Within r2SCAN+U, FeInAlF₆ (space group No. 5) is found to have a modulus of rigidity of 10.2 GPa, an E of 28.2 GPa, a negative ratio of transverse to axial strain of 0.39, a theoretical density of 3.65 g/cc, a hydrostatic bulk modulus of 37.8 GPa and an A_U of 2.8. Within r2SCAN+rVV10, C₁₄H₁₆CoN₆O₄S₂ (space group No. 2) is found to have a modulus of rigidity of 7.6 GPa, an E of 19.5 GPa, a negative ratio of transverse to axial strain of 0.29, a theoretical density of 1.71 g/cc, a hydrostatic bulk modulus of 14.4 GPa and an A_U of 2.5. Within r²SCAN, Sr2AlSi2 (space group C2/m) is found to have a modulus of rigidity of 32.9 GPa, an E of 79.7 GPa, a negative ratio of transverse to axial strain of 0.21, a theoretical density of 3.27 g/cc, a hydrostatic bulk modulus of 44.0 GPa and an A_U of 0.49. Within r²SCAN, MnGa₃ (space group No. 136) is found to have a modulus of rigidity of 57.8 GPa, an E of 140 GPa, a negative ratio of transverse to axial strain of 0.21, a theoretical density of 6.61 g/cc, a hydrostatic bulk modulus of 80.9 GPa and an A_U of 0.62.